DFT results

PET-MAD-S 1.6 (machine-learned potential) gives trigonal InAuPdSn in P3m1 an elastic constant C44 of 44.29 GPa and a Poisson's ratio (Hill average) of 0.379.
PET-OMAD-S (machine-learned potential) predicts that ReC2 in P63/mmc has a volume of 9.2 Å³ per atom.
rev-vdW-DF2 gives PtTe2 in P-3m1 a density of states within about 0.2 eV of the Fermi level of 0.431 states/eV per atom and a mean Fermi velocity of 5.671 10⁵ m/s.
DFT-LDA predicts that rhombohedral Bi₃SbTe₆ in R3m ((0001) plane strained biaxially by -1%) has an energy relative to the unstrained cell of 1.444 meV/atom and a mean in-plane stress, positive in tension of -0.738 GPa.
GGA-PBE gives trigonal CaMg₂Sb₂ in P3̄m1 (uniaxial [11̄00] strain of -1.2%) a mean transverse strain of 0.317 %.
revPBE gives hexagonal CrNbVN₃ in P6̄2m a magnetic moment of 0.19 μB per atom.
PBE+D3(BJ) gives rhombohedral BiSbSeTe₂ in R3m (uniaxial [0001] strain of -1.2%) a lattice constant a of 4.257 Å, a lattice constant c of 29.04 Å, a density of 7.268 g/cm³, a mean distance to the nearest neighbour of 3.017 Å, a shortest distance from Bi to its first shell of neighbours of 3.045 Å and a longest distance from Bi to its first shell of neighbours of 3.063 Å.
PET-OMat-S (machine-learned potential) gives rhombohedral Mn₃SnN in R3̄m ((0001) plane strained biaxially by +1%) (remark: doubtful) an energy relative to the unstrained cell of 0.868 meV/atom and a mean in-plane stress, positive in tension of 0.989 GPa.
PET-MAD-S 1.6 (machine-learned potential) gives orthorhombic Pb₃ZnTe₄ in Cmmm a volume of 32.2 Å³ per atom.
GGA-PBE predicts that Zn2SbBr in R-3m (on the lattice of Zn2AsBr) (remark: doubtful) has a density of states within about 0.2 eV of the Fermi level of 0.287 states/eV per atom and a mean Fermi velocity of 8.523 10⁵ m/s.
PET-OMAD-S (machine-learned potential) predicts that Cd3Ag3AsP2 in P-6 has a volume of 18.6 Å³ per atom.
Stillinger-Weber (force field) gives Cd2Hg2S3Se in P3m1 (+2% biaxial strain in the (10-10) plane, other dimensions held) an energy relative to the unstrained cell of 9.035 meV/atom and a mean in-plane stress, positive in tension of 2.717 GPa.